First-principles data

At the DFT-r2SCAN level, a neutral N vacancy (next to 1 Hf, 3 Ti and 2 Zr) in HfZr2Ti3N6 [P1] (36-atom cell) shows a DOS near EF (about ±0.4 eV) of 0.392 states/eV per atom.
According to DFT-PBE, ordered Cd₀.₅Zn₀.₅S₀.₅Se₀.₅ [No. 156] has a volume of 24.8 Å³/atom.
At the DFT-r2SCAN level, a neutral Va_Ta center in Mn1 Ta2 V3 [No. 166] (24-atom simulation cell, with respect to the elemental phases) (remark: doubtful: it includes the strain energy of another functional's geometry) shows an E_form of 6.18 eV.
At the DFT-PBEsol level, a neutral Va_Si center in beta-silicon nitride [No. 176] (N-rich limit, 28-atom supercell) shows an E_form of 8.97 eV.
At the DFT-PBEsol level, a neutral Ti vacancy in Hf2TiCN2 [P-3m1] (24-atom cell, from the pure elements) shows an E_form of 3.89 eV.
According to DFT-PBE, Li1 Mg1 P1(101̄0) surface [No. 189] (5.7 Å slab) has a γ_surf of 0.92 J m⁻².
According to r²SCANh, a neutral O vacancy (site 3 of 3) in SnSi2O6 [C2] (36-atom cell) has a theoretical largest energy gap near the Fermi level of 4.614 eV and a theoretical HOMO-LUMO gap of 4.614 eV.
At the DFT-PBEsol level, the (110) surface of TaNbC2 [P4/mmm] (8.9 Å film) shows an average distance from each atom to its closest neighbor of 2.128 Å, a film thickness measured between the outermost atomic centers of 6.777 Å and a shortest interatomic distance d_min of 2.033 Å.